{"compound": "ordered TiW0.5Mo0.5C2", "space_group": "No. 12", "system": "+1% biaxial strain parallel to (001)", "method": "r2SCAN", "a [Å]": 10.34, "b-axis lattice constant [Å]": 3.090, "cell parameter along the c axis [Å]": 5.276, "calculated density [g/cm3]": 8.476, "mean nearest-neighbour distance [Å]": 2.163, "minimum first-shell distance around Ti [Å]": 2.156}
{"compound": "zirconium rhodium aluminum antimonide (Zr2Rh4AlSb)", "space_group": "No. 166", "system": "+1% biaxial strain parallel to (0001)", "method": "r2SCAN", "a [Å]": 4.530, "cell parameter along the c axis [Å]": 22.50, "calculated density [g/cm3]": 9.255, "mean nearest-neighbour distance [Å]": 2.635, "minimum first-shell distance around Sb [Å]": 2.894, "maximum distance from Sb to its first-shell neighbors [Å]": 3.237}
{"compound": "LuTaO4", "space_group": "Pc", "method": "PBEsol", "a [Å]": 5.165, "b-axis lattice constant [Å]": 5.083, "cell parameter along the c axis [Å]": 5.529, "calculated density [g/cm3]": 9.651, "mean nearest-neighbour distance [Å]": 1.958, "cell angle beta (conventional cell) [degrees]": 95.40, "measured": "LuTaO4 (phase not stated): density = 9.75 g/cm³"}
{"compound": "T1-phase NaNbO3", "space_group": "No. 63", "system": "-1.5% biaxial strain parallel to (001)", "method": "PBEsol", "a [Å]": 7.605, "b-axis lattice constant [Å]": 7.689, "cell parameter along the c axis [Å]": 7.868, "calculated density [g/cm3]": 4.732, "mean nearest-neighbour distance [Å]": 2.057, "minimum first-shell distance around Na [Å]": 2.342, "measured": "unstrained NaNbO3 (orthorhombic, Pbcm): density = 4.55 g/cm³"}